Calculated properties

crystal & space group & case & method & ionization energy [eV] \\
\hline
θ-aluminum oxide & C2/m & (1 0 0)-oriented surface, 17.4 Å thick film & TPSS & 6.85 \\
ordered GaSe0.5S0.5 & - & atomically thin sheet & LDA & 6.21 \\
Cd3F2Br4 & I4/mmm & (100) surface, 12.2 Å film & PBE+D4 & 7.07 \\
HfSSe & - & atomically thin sheet & PBE & 6.71 \\